Calculated properties

MnNbS4 (P2/m, monoclinic) by r²SCAN+rVV10 => elastic stiffness constant C11 117 GPa, elastic stiffness constant C12 14.9 GPa, elastic stiffness constant C13 11.5 GPa, elastic stiffness constant C22 118 GPa, elastic stiffness constant C23 11.3 GPa, elastic stiffness constant C33 41.3 GPa